compound & space group & functional & density [g/cm³] & energy above competing phases [meV/atom] & cohesive energy [eV/atom] \\
\hline
BaAl2Te2Se2 & Cccm & r²SCAN & 4.34 & 23 & 3.97 \\